DFT results

| Formula | Functional | Remark | Activation barrier relative to the adsorbed reactant [eV] |
|---|---|---|---|
| the reaction Ta(NH3)F* → TaF* + NH3* on N-terminated ε-TaN(10-11) | optB88-vdW//rev-vdW-DF2 | the same calculation in rev-vdW-DF2 missed its lab check; the barrier may be too low, as DFT didn't follow the whole path; the saddle is mainly another motion than the bond's breaking | 0.35 |